We ran rev-vdW-DF2 on HI on Cl-precovered Ir(111) (7.8 Cl/nm²) (A = 1.03 nm²) (remark: the layer rearranges into a higher form than its reference, and a lower one may exist; the search may have missed a lower arrangement of the layer) and found that its d(I_ads–Ir_surf), shortest is 2.72 Å and its r(I–H) within the adsorbate is 1.66 Å.